Relaxed structures from a DFT study of Y on Ge's site next to Y on Ge's site in GeO2 (P3121)

They can include metastable forms and reference structures, such as a clean host or a free molecule. Learned potentials proposed many of the starting structures, and made any amorphous part.

A periodic cell (Ge40O84Y2), relaxed in HSE06:
126
Lattice="-2.533 4.3873 -11.3955 12.6649 -4.3873 0 -10.1319 -8.7745 0" pbc="T T T"
Ge 1.297 -6.507 -11.362
Ge 3.935 -2.033 -11.382
Ge -6.196 -1.927 -11.371
Ge 1.435 2.322 -11.382
O -1.661 -0.498 -11.1
O -9.338 -4.917 -10.873
O -4.4 -4.713 -10.863
O 3.271 -0.507 -10.876
O 0.718 -4.977 -10.828
O -6.77 -0.382 -10.801
O 7.458 0.449 -10.629
O -3.598 -7.301 -10.239
O 1.215 -7.721 -10.115
O -1.335 -3.187 -10.112
O 3.843 -3.067 -9.978
O -6.398 -3.041 -10.046
O 8.736 -1.677 -10.002
O 1.335 1.284 -9.992
Y -2.89 0.625 -9.849
Ge -10.288 -4.488 -9.476
Ge -0.304 -4.429 -9.511
Ge 4.854 -4.375 -9.459
Ge 2.342 -0.036 -9.478
Ge -5.334 -4.277 -9.442
Ge 7.709 -0.581 -9.17
O -1.26 -5.786 -8.973
O 3.829 -5.702 -9.001
O -3.987 -1.04 -9.027
O -6.297 -5.632 -8.912
O 1.301 -1.302 -8.918
O -1.114 2.997 -8.864
O 6.196 -1.25 -8.662
O -9.31 -3.915 -8.166
O 0.687 -3.932 -8.168
O -4.316 -3.753 -8.154
O 3.381 0.456 -8.167
O 5.777 -3.967 -8.032
O -1.859 0.555 -8.006
O -1.701 -8.407 -7.926
Ge -3.764 -2.121 -7.738
Ge -6.167 -6.781 -7.605
Ge -1.137 -6.804 -7.567
Ge 3.957 -6.767 -7.624
Ge 1.304 -2.415 -7.585
Ge 6.293 -2.446 -7.383
Ge -1.104 1.952 -7.44
O -4.51 -6.967 -7.115
O 0.526 -7.013 -7.102
O -7.084 -2.617 -7.073
O -2.141 -2.458 -7.139
O 2.924 -2.715 -7.007
O 8.005 -2.51 -7.017
O 0.53 1.692 -6.893
O 3.052 -6.129 -6.278
O 0.485 -10.393 -6.194
O -7.018 -6.272 -6.17
O -2.015 -6.141 -6.218
O 0.418 -1.788 -6.225
O -4.59 -1.647 -6.244
O 5.403 -1.885 -6.014
Ge 1.416 -6.373 -5.752
Ge -3.669 -6.352 -5.717
Ge 6.466 -6.358 -5.708
Ge -1.247 -1.98 -5.743
Ge 8.986 -1.907 -5.69
Ge -8.649 -6.437 -5.602
Ge 3.735 -2.141 -5.581
O 0.737 -4.863 -5.252
O 3.462 -9.222 -5.194
O 5.766 -4.861 -5.151
O -4.298 -4.83 -5.177
O -1.789 -9.183 -5.094
O 3.058 -0.637 -5.052
O -1.73 -0.46 -5.019
O 1.376 -7.465 -4.39
O -3.833 -7.439 -4.362
O -6.301 -3.079 -4.363
O -1.308 -3.141 -4.433
O 8.879 -3.017 -4.349
O -8.796 -7.434 -4.166
O 3.654 -3.253 -4.25
Ge 2.424 -8.745 -3.891
Ge -0.232 -4.387 -3.881
Ge -2.829 -8.727 -3.776
Ge 4.802 -4.468 -3.757
Ge -5.274 -4.367 -3.812
Ge 9.793 -4.378 -3.806
Ge 2.245 -0.051 -3.635
O 1.419 -10.111 -3.448
O -1.232 -5.677 -3.277
O 8.681 -5.581 -3.27
O 6.244 -1.234 -3.261
O 3.861 -5.811 -3.197
O -6.32 -5.641 -3.246
O 1.17 -1.171 -2.83
O 0.9 -3.973 -2.628
O 3.349 -8.436 -2.453
O -4.267 -3.895 -2.473
O 5.841 -3.923 -2.467
O -6.716 -8.335 -2.441
O -1.866 -8.263 -2.401
O 10.749 -3.821 -2.378
Ge 1.283 -10.998 -1.998
Ge 6.401 -2.366 -1.951
Ge 3.975 -6.918 -1.857
Ge -6.219 -6.757 -1.916
Ge -1.147 -6.749 -1.905
Ge -3.698 -2.335 -1.948
Ge 1.468 -2.588 -1.767
O 8.076 -2.502 -1.486
O -2.048 -2.261 -1.535
O 0.475 -7.115 -1.422
O 3.163 -2.733 -1.388
O 5.618 -7.129 -1.337
O -4.603 -6.901 -1.322
O 2.691 -11.649 -1.133
O 0.384 -10.177 -0.774
O -7.274 -6.215 -0.631
O -2.045 -6.068 -0.564
Y -0.948 -0.767 -0.607
O 3.078 -6.407 -0.481
O 8.09 -6.173 -0.531
O 5.604 -1.802 -0.511
O 0.604 -2.17 -0.34
Ge -1.213 -10.514 -0.176
Ge 1.377 -6.448 -0.059

A periodic cell (Ge40O84Y2), relaxed in DD-r2SCAN (33.9% exact exchange):
126
Lattice="-2.4979 4.3265 -11.2657 12.4895 -4.3265 0 -9.9916 -8.653 0" pbc="T T T"
Ge 3.904 -1.982 -11.26
Ge 1.427 2.305 -11.256
Ge 1.286 -6.396 -11.236
Ge -6.087 -1.868 -11.242
O -1.581 -0.445 -11.021
O -9.209 -4.833 -10.75
O 3.226 -0.478 -10.764
O 0.711 -4.892 -10.687
O -4.361 -4.61 -10.746
O -6.681 -0.343 -10.69
O 7.353 0.485 -10.517
O -3.562 -7.163 -10.12
O 1.15 -7.647 -10.046
O -1.328 -3.111 -10.003
O -6.32 -2.959 -9.924
O 3.775 -3.003 -9.87
O 8.609 -1.629 -9.901
O 1.314 1.284 -9.875
Y -2.817 0.663 -9.759
Ge -10.18 -4.442 -9.378
Ge -0.324 -4.351 -9.4
Ge 4.769 -4.306 -9.359
Ge 2.303 -0.032 -9.373
Ge -5.28 -4.195 -9.328
Ge 7.574 -0.556 -9.086
O -3.938 -1.018 -8.976
O -1.271 -5.7 -8.883
O 3.765 -5.633 -8.921
O -6.221 -5.545 -8.804
O 1.277 -1.291 -8.823
O -1.109 2.907 -8.776
O 6.081 -1.233 -8.586
O -9.232 -3.859 -8.072
O 0.649 -3.876 -8.058
O -4.261 -3.682 -8.059
O 3.329 0.447 -8.068
O 5.67 -3.912 -7.934
O -1.833 0.502 -7.882
O -1.701 -8.284 -7.84
Ge -3.699 -2.063 -7.678
Ge 3.899 -6.678 -7.55
Ge -6.074 -6.687 -7.514
Ge -1.13 -6.702 -7.488
Ge 1.282 -2.379 -7.491
Ge 6.189 -2.403 -7.304
Ge -1.082 1.896 -7.343
O -2.097 -2.399 -7.078
O -4.429 -6.852 -7.035
O 0.525 -6.889 -7.045
O -6.981 -2.585 -7.002
O 7.888 -2.45 -6.955
O 2.889 -2.666 -6.924
O 0.542 1.674 -6.808
O 3.021 -6.014 -6.22
O -4.517 -1.578 -6.199
O 0.483 -10.24 -6.132
O -6.902 -6.183 -6.083
O -1.971 -6.034 -6.14
O 0.419 -1.738 -6.143
O 5.325 -1.827 -5.944
Ge 1.396 -6.235 -5.708
Ge 6.384 -6.24 -5.661
Ge -1.237 -1.907 -5.686
Ge -3.611 -6.228 -5.646
Ge 8.853 -1.847 -5.639
Ge -8.519 -6.324 -5.525
Ge 3.676 -2.085 -5.507
O 0.714 -4.744 -5.213
O 3.407 -9.062 -5.149
O -1.783 -9.018 -5.052
O 5.673 -4.763 -5.114
O -4.246 -4.725 -5.122
O 2.976 -0.612 -4.974
O -1.717 -0.406 -4.967
O 1.352 -7.307 -4.352
O -1.319 -3.06 -4.391
O -3.79 -7.297 -4.298
O -6.206 -2.99 -4.311
O 8.725 -2.943 -4.308
O 3.593 -3.187 -4.19
O -8.694 -7.295 -4.094
Ge 2.372 -8.588 -3.864
Ge -0.258 -4.3 -3.854
Ge -5.202 -4.274 -3.759
Ge 9.64 -4.281 -3.76
Ge -2.805 -8.587 -3.733
Ge 4.727 -4.4 -3.719
Ge 2.18 -0.032 -3.564
O 1.353 -9.925 -3.432
O -1.222 -5.6 -3.262
O 3.809 -5.741 -3.169
O -6.235 -5.54 -3.198
O 8.57 -5.497 -3.222
O 6.15 -1.213 -3.226
O 1.123 -1.134 -2.741
O 0.861 -3.906 -2.604
O 3.3 -8.33 -2.433
O -6.631 -8.208 -2.401
O -1.833 -8.151 -2.374
O 5.767 -3.876 -2.442
O -4.188 -3.83 -2.436
O 10.59 -3.727 -2.355
Ge 1.264 -10.799 -1.991
Ge -6.114 -6.652 -1.888
Ge -1.113 -6.651 -1.896
Ge -3.603 -2.294 -1.913
Ge 6.328 -2.337 -1.933
Ge 3.95 -6.839 -1.844
Ge 1.448 -2.569 -1.722
O 7.991 -2.447 -1.479
O -1.962 -2.211 -1.529
O 0.501 -6.997 -1.428
O 3.136 -2.689 -1.381
O 5.584 -7.022 -1.343
O -4.508 -6.789 -1.315
O 2.681 -11.431 -1.167
O 0.401 -10.002 -0.747
O -7.144 -6.123 -0.598
O -1.986 -5.967 -0.562
Y -0.875 -0.696 -0.606
O 3.077 -6.338 -0.468
O 8.018 -6.074 -0.508
O 5.548 -1.773 -0.502
O 0.637 -2.132 -0.288
Ge -1.19 -10.327 -0.176
Ge 1.387 -6.338 -0.073

A periodic cell (Ge40O84Y2), relaxed in r2SCAN:
126
Lattice="-2.4937 4.3191 -11.3492 12.4683 -4.3191 0 -9.9746 -8.6383 0" pbc="T T T"
Ge 1.298 -6.381 -11.31
Ge 3.904 -1.978 -11.344
Ge -6.074 -1.864 -11.332
Ge 1.431 2.305 -11.335
O -1.55 -0.397 -11.102
O -4.364 -4.532 -10.864
O 3.231 -0.442 -10.859
O -9.181 -4.788 -10.835
O 0.732 -4.843 -10.78
O -6.701 -0.319 -10.809
O 7.313 0.49 -10.594
O -3.62 -7.12 -10.178
O 1.095 -7.645 -10.106
O -1.354 -3.079 -10.056
O -6.347 -2.927 -9.968
O 8.576 -1.634 -9.991
O 3.719 -2.992 -9.926
O 1.282 1.297 -9.921
Y -2.774 0.689 -9.791
Ge -0.327 -4.336 -9.47
Ge -10.186 -4.459 -9.444
Ge 4.729 -4.319 -9.438
Ge -5.278 -4.182 -9.399
Ge 2.294 -0.037 -9.438
O -3.925 -1.01 -9.051
Ge 7.536 -0.558 -9.148
O -1.3 -5.706 -8.985
O 3.701 -5.66 -9.004
O -6.234 -5.562 -8.906
O 1.231 -1.305 -8.913
O -1.145 2.841 -8.864
O 6.019 -1.247 -8.662
O -9.244 -3.91 -8.088
O 0.649 -3.906 -8.087
O -4.238 -3.712 -8.104
O 3.318 0.407 -8.089
O 5.653 -3.968 -7.987
O -1.696 -8.299 -7.87
O -1.802 0.44 -7.896
Ge -3.679 -2.063 -7.737
Ge -6.055 -6.681 -7.57
Ge -1.125 -6.687 -7.554
Ge 3.884 -6.692 -7.6
Ge 1.284 -2.377 -7.542
Ge 6.175 -2.432 -7.367
Ge -1.06 1.867 -7.372
O -4.382 -6.857 -7.116
O 0.557 -6.879 -7.128
O -6.947 -2.625 -7.073
O 7.906 -2.477 -7.056
O -2.056 -2.43 -7.143
O 2.923 -2.666 -7.001
O 0.599 1.666 -6.879
O 0.507 -10.202 -6.158
O -1.933 -5.99 -6.172
O 3.048 -5.987 -6.235
O 0.458 -1.709 -6.156
O -4.481 -1.565 -6.227
O -6.838 -6.13 -6.103
O 5.362 -1.824 -5.964
Ge 1.39 -6.203 -5.752
Ge -3.597 -6.206 -5.692
Ge 6.374 -6.238 -5.706
Ge -1.228 -1.887 -5.725
Ge 8.832 -1.845 -5.692
Ge -8.481 -6.29 -5.556
Ge 3.682 -2.067 -5.55
O 0.719 -4.679 -5.27
O 3.405 -8.999 -5.2
O -4.237 -4.673 -5.188
O 5.658 -4.73 -5.18
O -1.791 -8.974 -5.121
O 3.004 -0.55 -5.043
O -1.704 -0.35 -5.026
O 1.296 -7.268 -4.365
O -1.349 -3.022 -4.388
O -3.815 -7.261 -4.311
O -6.233 -2.977 -4.316
O 8.648 -2.936 -4.334
O 3.553 -3.163 -4.202
O -8.7 -7.257 -4.102
Ge 2.349 -8.557 -3.892
Ge -0.266 -4.282 -3.876
Ge -2.81 -8.572 -3.762
Ge 4.709 -4.396 -3.753
Ge -5.2 -4.276 -3.785
Ge 9.607 -4.273 -3.791
Ge 2.171 -0.037 -3.601
O 1.3 -9.907 -3.484
O -1.261 -5.604 -3.32
O 8.532 -5.517 -3.262
O 6.088 -1.214 -3.265
O 3.761 -5.751 -3.218
O -6.26 -5.558 -3.24
O 1.085 -1.172 -2.823
O 0.858 -3.964 -2.58
O 3.274 -8.35 -2.424
O -6.636 -8.242 -2.376
O -1.815 -8.171 -2.38
O -4.172 -3.879 -2.43
O 5.768 -3.913 -2.446
O 10.559 -3.726 -2.358
Ge 1.263 -10.763 -2.005
Ge 6.315 -2.34 -1.953
Ge 3.947 -6.834 -1.857
Ge -6.097 -6.66 -1.896
Ge -1.105 -6.636 -1.916
Ge -3.583 -2.314 -1.925
Ge 1.453 -2.575 -1.739
O 0.535 -6.984 -1.459
O 8.008 -2.445 -1.529
O -1.922 -2.242 -1.548
O 5.611 -7.027 -1.384
O -4.459 -6.826 -1.356
O 3.167 -2.704 -1.412
O 2.706 -11.422 -1.199
O 0.43 -9.954 -0.718
O -7.083 -6.091 -0.559
O -1.953 -5.924 -0.551
Y -0.881 -0.684 -0.607
O -4.4 -10.397 -0.482
O 8.041 -6.057 -0.488
O 3.115 -6.306 -0.441
O 0.676 -2.083 -0.281
Ge -1.199 -10.282 -0.187
Ge 1.398 -6.305 -0.07
